Calculated properties

Compound & Case & Theory & Remark & Result \\
\hline
free pair of neutral fluorine and magnesium atoms & lowest electronic state found, unrestricted calculation & scalar-relativistic CCSD(T) & unlike r2SCAN's & N↑ − N↓ at 0.1 Å separation 1; N↑ − N↓ at 0.3 Å separation 1; N↑ − N↓ at 0.35 Å separation 1; N↑ − N↓ at 0.4 Å separation 1 \\
free pair of neutral niobium and tin atoms & lowest electronic state found, unrestricted calculation & scalar-relativistic Hartree-Fock & unlike r2SCAN's & N↑ − N↓ at 0.45 Å separation 5 \\
free pair of neutral lithium and titanium atoms & lowest electronic state found, unrestricted calculation & scalar-relativistic ωB97M-V & unlike r2SCAN's & N↑ − N↓ at 1.1 Å separation 1; N↑ − N↓ at 1.2 Å separation 1; N↑ − N↓ at 1.3 Å separation 1 \\
an isolated pair of neutral As and Sb atoms & lowest electronic state found, spin-unrestricted & scalar-relativistic PBE0 & unlike r2SCAN's & N↑ − N↓ at 0.5 Å separation 2 \\
free pair of neutral cobalt and arsenic atoms & lowest electronic state found, unrestricted calculation & scalar-relativistic MP2 & less sure, as one determinant describes the pair poorly; unlike r2SCAN's & N↑ − N↓ at 1 Å separation 0.00 \\
free pair of neutral zinc and lead atoms & lowest electronic state found, unrestricted calculation & scalar-relativistic LDA & unlike r2SCAN's & N↑ − N↓ at 0.35 Å separation 4 \\
an isolated pair of neutral Te and La atoms & lowest electronic state found, spin-unrestricted & scalar-relativistic CCSD(T) & unlike r2SCAN's & N↑ − N↓ at 1.3 Å separation 1 \\
free pair of neutral argon and molybdenum atoms & lowest electronic state found, unrestricted calculation & scalar-relativistic r2SCAN & - & N↑ − N↓ at 3.25 Å separation 6; N↑ − N↓ at 3.5 Å separation 6 \\
free pair of neutral ruthenium and lead atoms & lowest electronic state found, unrestricted calculation & scalar-relativistic MP2 & unlike r2SCAN's & N↑ − N↓ at 0.5 Å separation 2; N↑ − N↓ at 1 Å separation 0.00; N↑ − N↓ at 1.1 Å separation 0.00; N↑ − N↓ at 1.2 Å separation 0.00; N↑ − N↓ at 1.6 Å separation 2; N↑ − N↓ at 1.8 Å separation 0.00 \\
an isolated pair of neutral Y and Tc atoms & lowest electronic state found, spin-unrestricted & scalar-relativistic r2SCAN & - & N↑ − N↓ at 1 Å separation 0.00; N↑ − N↓ at 1.1 Å separation 0.00; N↑ − N↓ at 1.2 Å separation 0.00; N↑ − N↓ at 1.3 Å separation 0.00; N↑ − N↓ at 1.4 Å separation 0.00; N↑ − N↓ at 1.5 Å separation 0.00 \\
an isolated pair of neutral Cl and Mn atoms & lowest electronic state found, spin-unrestricted & scalar-relativistic Hartree-Fock & unlike r2SCAN's & N↑ − N↓ at 1.5 Å separation 6; N↑ − N↓ at 1.6 Å separation 6 \\
an isolated pair of neutral Fe and Co atoms & lowest electronic state found, spin-unrestricted & scalar-relativistic r2SCAN & - & N↑ − N↓ at 0.6 Å separation 5; N↑ − N↓ at 0.7 Å separation 3; N↑ − N↓ at 0.9 Å separation 1; N↑ − N↓ at 1 Å separation 1; N↑ − N↓ at 1.1 Å separation 1; N↑ − N↓ at 1.2 Å separation 1 \\